Compound; Symmetry; Theory; Result
monoclinic Na4BaSi2Se6; C2, no. 5; r2SCAN+rVV10; "electron effective mass along the b axis 0.49 m_e; electron effective mass along a direction 4° from [100] 0.50 m_e; me* at 4° from the ab-plane normal 5.3 m_e"
C20H40CoN4O12; P-1; r2SCAN+rVV10; me* (2° from [001]) 6.8 m_e